Calculated properties

At the SCAN+rVV10 level, a chlorine-for-nitrogen substitution (ClN) (site 1 of 2) in orthorhombic BeSiN₂ [No. 33] (6.25% Cl-doped) shows a calculated max. energy gap near EF of 2.646 eV and a calculated energy gap between occupied and unoccupied states of 2.133 eV.
At the DD-PBE0 level, a gold-for-zinc substitution (AuZn) in ZnPbF₆ [No. 148] (1 out of 4) shows a calculated energy gap between occupied and unoccupied states of 3.640 eV, a total spin moment ms of the cell of 1 μB and a largest atomic spin magnetic moment of 0.781 μB.